Ca3MgPd (space group Pm-3m) was studied in r2SCAN, where its net spin moment equals 0.00 Bohr magnetons per atom.